bare α-quartz SiO2(0001) reconstructed into surface Si–O–Si bridges, etch step (*O)2SiF2 + HF(g) + HF(g) → (*O)SiF3 + *OH + HF(g) (HF breaking the Si-O back bond, with a second HF as the proton's relay; once the site has reacted with 2 HF), 1.44 nm² cell by HSE06-D3(BJ)//r²SCAN+rVV10 (remark: r2SCAN+rVV10 missed its lab check on barriers) => activation barrier relative to the adsorbed reactants 0.91 eV, ΔE_TS vs. isolated reactants 0.22 eV, backward activation energy E_a,b (adsorbed products as reference) 0.78 eV